crystal  symmetry  functional  result
CdZnV4O12  P-1  DFT-r2SCAN  crystal density 4.61 g/cc; ΔE vs. competing phases 4 meV/atom; cohesive energy 5.39 eV atom⁻¹
Y3Ge2S3  I4/mmm  r2SCAN+rVV10  formation energy from the elements -1.82 eV atom⁻¹